Simulation summary

We ran GFN1-xTB (tight binding) on WZ AlAs ((10-10) plane strained biaxially by +2.4%) and found that its strain-induced change in total energy is 9.011 meV/atom and its average in-plane normal stress (+ tensile, − compressive) is 2.716 GPa. We ran PBE+D3(BJ) on B8 BaO ((0001) plane strained biaxially by +0.5%) and found that its strain-induced change in total energy is 0.457 meV/atom and its average in-plane normal stress (+ tensile, − compressive) is 0.790 GPa. We ran GFN1-xTB (tight binding) on Ge1 N4 Si2 in P21/m ((001) plane strained biaxially by +1%) and found that its strain-induced change in total energy is 2.165 meV/atom and its average in-plane normal stress (+ tensile, − compressive) is 2.960 GPa. When Sn3Ge3Si2 in Pmm2 (-1% uniaxial strain along [010]) is calculated with GFN1-xTB (tight binding), the strain-induced change in total energy is 0.619 meV/atom and the axial stress under uniaxial loading (tensile positive) is -0.638 GPa. When Ni3 Pt1 Si4 in R3 ((0001) plane strained biaxially by -1.5%) is calculated with PET-OMat-S (machine-learned potential), the strain-induced change in total energy is 3.292 meV/atom and the average in-plane normal stress (+ tensile, − compressive) is -2.693 GPa. We ran PET-OMAD-S (machine-learned potential) on Hg1 O3 Pb1 in R32 ((0001) plane strained biaxially by +2%) and found that its strain-induced change in total energy is 7.832 meV/atom and its average in-plane normal stress (+ tensile, − compressive) is 4.316 GPa. When ThGeSe in I4/mmm (-2.4% uniaxial strain along [100]) is calculated with PET-OMat-S (machine-learned potential), the strain-induced change in total energy is 6.161 meV/atom and the axial stress under uniaxial loading (tensile positive) is -3.378 GPa. We ran GFN1-xTB (tight binding) on Pb3 Sn1 Te4 in P4/mmm ((001) plane strained biaxially by +1.2%) and found that its strain-induced change in total energy is 8.144 meV/atom and its average in-plane normal stress (+ tensile, − compressive) is 3.662 GPa. When Hf3Ta3BC5 in Cm (+0.8% biaxial strain in the (001) plane) is calculated with PET-OMat-S (machine-learned potential), the strain-induced change in total energy is 2.567 meV/atom and the average in-plane normal stress (+ tensile, − compressive) is 4.280 GPa. When a freestanding sheet of S3 Se1 Ti2 (uniaxial Δa/a_0 = +2%, with a the shortest lattice vector) is calculated with GFN1-xTB (tight binding), the strain-induced change in total energy is 1.875 meV/atom and the in-plane uniaxial stress (+ tensile, − compressive) is 0.925 N/m. When Hg2SSe in P3m1 (+2% uniaxial strain along [0001], other dimensions held) is calculated with vdW-DF, the strain-induced change in total energy is 2.688 meV/atom and the axial stress under uniaxial loading (tensile positive) is 1.434 GPa. We ran SevenNet-l3i5 (machine-learned potential) on Au7 Cu3 in C2 ((100) plane strained biaxially by -3%) and found that its strain-induced change in total energy is 11.11 meV/atom and its average in-plane normal stress (+ tensile, − compressive) is -3.341 GPa.